Simulation summary

Within r2SCAN on HSE06 geometries, substitutional Ca on the Al site in aluminium nitride (charge 0, spin 1/2, about Cs symmetry, nucleus: N with 3 Al at 1.90 to 1.94 Å and 1 Ca at 2.22 Å, with the most spin) is found to have a ¹⁴N NQCC of 4.46 MHz and a spin density integrated over the atom's Voronoi cell of 0.678 electrons.